r2SCAN+rVV10 predicts that InTeS2 (space group R-3m) has a states at the Fermi level of 0.33 per eV per atom.
r2SCAN gives orthorhombic AlTa5 (space group Cmmm) a plasma frequency of 4.30 eV, a rms Fermi velocity of 3.67 ×10⁵ m/s, a resistivity times mean free path of 10.6 ×10⁻¹⁶ Ω m², a lowest plasma frequency of 3.39 eV, a highest plasma frequency of 5.28 eV and a resistivity times mean free path along best axis of 6.97 ×10⁻¹⁶ Ω m².